Calculated properties

Formula	Symmetry	Case	Method	Reduction potential vs. Ca [V]	Gravimetric calcium storage capacity in the initial reduction step [mAh/g]	Anodic limit vs. Ca [V]	First-step Ca extraction capacity [mAh/g]
Ca2InF7	Aem2	metal: Ca	r²SCAN	2.64	82	6.37	327